Computed values

quartz (SiO$_{2}$) (P3$_{2}$21), Br$_{O}$ defect, total spin moment of 1 μB in the 0 charge state and 0 μB in the -1 charge state
functional: r2SCAN + one-dimensional multiphonon theory with HSE06 coupling
remark: other routes probably dominate; such values missed their lab check badly, and real capture can be far faster
direct multiphonon capture cross-section at 300 K (hole capture at charge -1): 6.5e-21 cm²

wurtzite GaN (P6$_{3}$mc), Hg$_{Ga}$ defect, total spin moment of 1 μB in the 0 charge state and 0 μB in the -1 charge state
functional: DD-r2SCAN + one-dimensional multiphonon theory with HSE06 coupling
remark: from an extrapolated curve; near or past the s-wave limit, so it only shows fast capture; such values missed their lab check badly, and real capture can be far faster
direct multiphonon capture cross-section at 300 K (hole capture at charge -1): 7.9e-15 cm²

HfO$_{2}$ (Pca2$_{1}$), H$_{i}$ defect, total magnetic moment 1 μB for q = 0 and 0 μB for q = -1, metastable configuration at q = 0
functional: HSE06 + one-dimensional multiphonon theory
remark: one charge is never the lowest (negative U); from an extrapolated curve; such values missed their lab check badly, and real capture can be far faster
direct multiphonon capture cross-section at 300 K (electron capture at charge 0): 3.1e-16 cm²
direct multiphonon capture cross-section at 150 K (electron capture at charge 0): 1.2e-16 cm²
direct multiphonon capture cross-section at 450 K (electron capture at charge 0): 4.8e-16 cm²
direct multiphonon capture coefficient at 300 K (electron capture at charge 0): 2.7e-09 cm³/s
activation energy of the capture cross-section near 300 K (electron capture at charge 0): 0.03 eV

diamond cubic Si (Fd-3m), Bi on Si's site next to Zn on Si's site, net spin 1 μB at charge 0 and 0 μB at charge -1
functional: HISS + one-dimensional multiphonon theory with HSE06 coupling
remark: the carrier changes its orbital on the way; from an extrapolated curve; other routes probably dominate; such values missed their lab check badly, and real capture can be far faster
direct multiphonon capture cross-section at 300 K (electron capture at charge 0): 3.8e-24 cm²

4H-SiC, Be$_{Si}$-H$_{i}$ complex, quasi-cubic (k) Si site, total magnetic moment 1 μB for q = 0 and 0 μB for q = -1, metastable configuration for q = -1
functional: HSE06 + one-dimensional multiphonon theory
remark: from an extrapolated curve; near or past the s-wave limit, so it only shows fast capture; such values missed their lab check badly, and real capture can be far faster
direct multiphonon capture cross-section at 300 K (hole capture at charge -1): 2.1e-12 cm²
direct multiphonon capture cross-section at 150 K (hole capture at charge -1): 4.2e-12 cm²
direct multiphonon capture cross-section at 450 K (hole capture at charge -1): 1.3e-12 cm²
direct multiphonon capture coefficient at 300 K (hole capture at charge -1): 1.9e-05 cm³/s
activation energy of the capture cross-section near 300 K (hole capture at charge -1): -0.03 eV

InGaZnO$_{4}$ (P2/m), N$_{O}$ defect, cation-ordered model, O sublattice site surrounded by 3 In + 1 Zn at 2.12 Å on average, spin moment 1 μB at charge +4 and 2 μB at charge +3, higher-energy local minimum at charge +3
functional: HISS + one-dimensional multiphonon theory with HSE06 coupling
remark: it has rearranged away from the named sites; one charge is never the lowest (negative U); an unsure charge correction; from an extrapolated curve; near or past the s-wave limit, so it only shows fast capture; such values missed their lab check badly, and real capture can be far faster
direct multiphonon capture cross-section at 300 K (electron capture at charge +4): 1.7e-11 cm²

beta-Si$_{3}$N$_{4}$ (P6$_{3}$/m), Ti$_{i}$ defect, total spin moment of 1 μB in the -1 charge state and 0 μB in the -2 charge state
functional: HSE06 + one-dimensional multiphonon theory
remark: one charge is never the lowest (negative U); a lower electronic state was found; such values missed their lab check badly, and real capture can be far faster
direct multiphonon capture cross-section at 300 K (electron capture at charge -1): 1.3e-17 cm²
direct multiphonon capture cross-section at 150 K (electron capture at charge -1): 2.1e-18 cm²
direct multiphonon capture cross-section at 450 K (electron capture at charge -1): 2.8e-17 cm²
direct multiphonon capture coefficient at 300 K (electron capture at charge -1): 1.8e-10 cm³/s
activation energy of the capture cross-section near 300 K (electron capture at charge -1): 0.06 eV

β-Ga$_{2}$O$_{3}$ (C2/m), V$_{O}$-V$_{O}$ complex, O sites: CN = 3 to Ga, d$_{avg}$ = 1.91 Å, and CN = 4 to Ga, d$_{avg}$ = 2.01 Å, M = 1 μB (q = +3), 0 μB (q = +2), metastable at q = +2
functional: HSE06 + one-dimensional multiphonon theory
remark: one charge is never the lowest (negative U); the pair isn't bound at some charges; other routes probably dominate; such values missed their lab check badly, and real capture can be far faster
direct multiphonon capture cross-section at 300 K (electron capture at charge +3): 2.1e-16 cm²
direct multiphonon capture cross-section at 150 K (electron capture at charge +3): 1.3e-16 cm²
direct multiphonon capture cross-section at 450 K (electron capture at charge +3): 4.7e-16 cm²
direct multiphonon capture coefficient at 300 K (electron capture at charge +3): 4.7e-09 cm³/s
activation energy of the capture cross-section near 300 K (electron capture at charge +3): 0.04 eV

m-ZrO$_{2}$, S$_{O}$ defect, 3-fold Zr-coordinated O site, mean distance 2.09 Å, total magnetic moment 0 μB for q = +4 and 1 μB for q = +3
functional: HSE06 + one-dimensional multiphonon theory
remark: it has rearranged away from the named sites; one charge is never the lowest (negative U); one vibration describes it poorly; other routes probably dominate; depends on where the coupling is taken; such values missed their lab check badly, and real capture can be far faster
direct multiphonon capture cross-section at 300 K (electron capture at charge +4): 1.8e-17 cm²
direct multiphonon capture cross-section at 150 K (electron capture at charge +4): 2.3e-17 cm²
direct multiphonon capture cross-section at 450 K (electron capture at charge +4): 2.9e-17 cm²
direct multiphonon capture coefficient at 300 K (electron capture at charge +4): 1.2e-10 cm³/s
activation energy of the capture cross-section near 300 K (electron capture at charge +4): 0.01 eV

HfSiO$_{4}$ (I4$_{1}$/amd), H$_{i}$ defect, total spin moment of 1 μB in the 0 charge state and 0 μB in the -1 charge state
functional: r2SCAN + one-dimensional multiphonon theory with HSE06 coupling
remark: one charge is never the lowest (negative U); one vibration describes it poorly; other routes probably dominate; such values missed their lab check badly, and real capture can be far faster
direct multiphonon capture cross-section at 300 K (hole capture at charge -1): 7.3e-15 cm²